Computed values

r²SCAN+rVV10 gives Ba₂Ag (No. 62) an average Ba Bader charge of 0.58 e and an average Ag Bader charge of -1.16 e. r2SCAN gives Zr5Sn3Si (P63/mcm) a number of electrons in occupied 3p states per Si atom of 2.8 and a barycentre of the filled part of the Si 3p band referenced to the Fermi energy of -3.02 eV. r2SCAN predicts that MoMnB2 (Amm2) has an imaginary part of the interband dielectric function at 0.5 eV of 63, an imaginary part of the interband dielectric function at 0.75 eV of 55, an imaginary part of the interband dielectric function at 1 eV of 46, an imaginary part of the interband dielectric function at 1.25 eV of 36, an imaginary part of the interband dielectric function at 1.5 eV of 29 and an imaginary part of the interband dielectric function at 2 eV of 30. r²SCAN+U predicts that Ag₃CuRh₂O₆ (No. 12) has a mean atomic volume of 12 A^3/atom. r²SCAN+rVV10 predicts that C₈H₆CuN₈ (No. 15) has a Bader volume averaged over Cu sites of 9.3 Å^3, a Bader volume averaged over C sites of 10.2 Å^3, a Bader volume averaged over N sites of 19.6 Å^3 and a Bader volume averaged over H sites of 3.9 Å^3. r2SCAN predicts that TiCrGeC (No. 164) has a L* (CIELAB colour) of 76, a CIELAB red-green coordinate a* of 0.00, a CIE b* of -2 and a C*ab of 2. r²SCAN+rVV10 predicts that Sn4BiSbTe2 (P2/m) has a width of the hyperbolic region of 0.00 eV and a mean imaginary part of the interband dielectric function from 800 to 2500 nm of 41. r²SCAN+rVV10 predicts that K₃NpTi₂Te₆ (No. 12) has a NV (300 K) of 9e+19 per cm³, a VB1–VB2 splitting in the spin channel of the VBM of 0.03 eV and an energy separation between the spin-up and spin-down valence-band maxima of 0.58 eV. r²SCAN+rVV10 gives KLi₂AcBi₂ (No. 164) a magnitude of the Li quadrupole coupling constant of 0.198 MHz, a highest-frequency Li NQR line of 0.099 MHz, an electric field gradient (EFG) Vzz at actinium nuclei of -0.03 ×10²¹ V/m², a ηQ(Ac) of 0.00, an electric field gradient (EFG) Vzz at bismuth nuclei of 6.12 ×10²¹ V/m² and a ηQ(Bi) of 0.00. r2SCAN gives zirconyl sulfate (No. 62) an average Zr Bader charge of 2.76 e, an average S Bader charge of 4.18 e and an average O Bader charge of -1.39 e. r2SCAN predicts that Y₂Pd₂Sn (No. 127) has a number of electrons in occupied 5p states per Sn atom of 2.9 and a barycentre of the filled part of the Sn 5p band referenced to the Fermi energy of -2.62 eV. r²SCAN+U gives CrTiO₃ (No. 1) a C44 of 111 GPa, a C55 of 113 GPa, a C66 of 87.9 GPa, a C14 of -14.4 GPa, a C15 of -6.1 GPa and a C16 of 1.1 GPa. r²SCAN shifted to the HSE06 gap + SOC predicts that beryllium telluride (No. 164) has a computed onset energy in excess of the band gap Eg of 1.49 eV, a direct-transition absorption onset at α = 10 × 10⁴ cm⁻¹ of 4.37 eV, a direct optical absorption coefficient α at λ = 589 nm of 0.00 per μm and a maximum theoretical PV efficiency for a 0.5-micrometer-thick absorber (direct absorption only) of 0.4 %. r²SCAN+rVV10 gives NaPrSe₂ (No. 166) a number of electrons in occupied 5d states per Pr atom of 1.8, a number of electrons in occupied 4p states per Se atom of 4.8 and a DOS-weighted average of E − E_VBM over occupied Se 4p states of -1.43 eV. r2SCAN predicts that Y₄MgGa₃ (No. 123) has a mean imaginary part of the interband dielectric function from 800 to 2500 nm of 24. r²SCAN + SOC gives CsF·2H₂O (No. 26) a magnitude of the valence-band spin splitting of 11 meV, a VB spin-splitting coefficient α of 0.06 eV Å and a spin-orbit-induced spin splitting in the conduction band of 0.00 meV. r2SCAN gives Li₅La₅Si₄N₁₂ (No. 117) an energy above the convex hull of 0.0 meV atom⁻¹, a cohesive energy per atom of 5.38 eV per atom and a density of 4.92 g/cm^3. r2SCAN gives CeIrH₄ (No. 15) a Bader volume averaged over Ce sites of 18.9 Å^3, a Bader volume averaged over Ir sites of 22.2 Å^3 and a Bader volume averaged over H sites of 5.9 Å^3. r²SCAN+rVV10 predicts that K₅CuPoO₂ (No. 123) has a me* of 0.94 m_0. r2SCAN gives La₅Ge₃P (No. 193) an average La Bader charge of 1.45 e, an average Ge Bader charge of -1.86 e and an average P Bader charge of -1.66 e. r²SCAN shifted to the HSE06 gap predicts that Rb₂BaPu₃O₁₂ (No. 166) has a real part of the refractive index at 589 nm with the electric field perpendicular to c of 2.24 and a refractive index at 589 nm for light polarized along c of 2.09. r²SCAN+rVV10 gives CoSb₂O₃At₂ (No. 2) a largest sphere-integrated spin magnetic moment of 2.41 μB. r2SCAN predicts that Sr₂PtAgZn₆ (No. 12) has an E_f of -0.3 eV per atom. r²SCAN+rVV10 predicts that RbPt₂Se₃ (No. 166) has a me* of 0.39 m_0. r2SCAN predicts that LaScGe₂O₇ (No. 5) has a ratio of bulk to shear moduli (K/G) of 2.49, a longitudinal sound velocity of 6.24 km s⁻¹, a transverse speed of sound of 3.19 km s⁻¹, an average sound velocity of 3.58 km s⁻¹, a Debye temperature of 445 K and a minimum lattice contribution to the thermal conductivity of 1.2 W/m·K. r2SCAN gives ScZr2 (C2/m) a volume-normalized absorption cross section of a small nanosphere in water (400–700 nm) of 13 μm²/μm³ and a volume-normalized absorption cross section of a small nanosphere in water (700–1350 nm) of 4.7 μm²/μm³. r2SCAN gives Sr₂Au₆In (No. 164) a Bader volume averaged over Sr sites of 18.2 Å^3, a Bader volume averaged over Au sites of 24.9 Å^3 and a Bader volume averaged over In sites of 19.3 Å^3. r2SCAN predicts that YRhAl4 (Cmcm) has an imaginary part of the interband dielectric function at 0.5 eV of 41, an imaginary part of the interband dielectric function at 0.75 eV of 45, an imaginary part of the interband dielectric function at 1 eV of 40, an imaginary part of the interband dielectric function at 1.25 eV of 32, an imaginary part of the interband dielectric function at 1.5 eV of 27 and an imaginary part of the interband dielectric function at 2 eV of 22. r²SCAN+rVV10 predicts that BaRhBiAs (No. 129) has a width of the hyperbolic region of 0.67 eV and a mean imaginary part of the interband dielectric function from 800 to 2500 nm of 14. r²SCAN + SOC gives CsCuBr2Cl (I4/mmm) a magnitude of the valence-band spin splitting of 0.00 meV, a VB spin-splitting coefficient α of 0.00 eV Å, a spin-orbit-induced spin splitting in the conduction band of 0.00 meV and a spin-splitting parameter α of the conduction band of 0.00 eV Å. HSE06 gives Sr5Bi3H (I4/mcm) a computed energy gap of 0.9 eV. r²SCAN+rVV10 predicts that ordered K₀.₂₅Na₀.₇₅Cl (No. 65) has a me* of 0.43 m_0.